1. single copper adatom on Al(111) whose surface layer is a quarter Ti: r2SCAN+rVV10 (remark: the added element's arrangement is assumed) minimum adatom–Al distance at the TS of the lowest-barrier hop 2.32 Å, transition-state height above the clean surface's topmost atom, for the lowest-barrier hop 1.60 Å, adatom local spin magnetic moment, magnitude, by Hirshfeld analysis at the saddle of the minimum-barrier hop 0.00 Bohr magnetons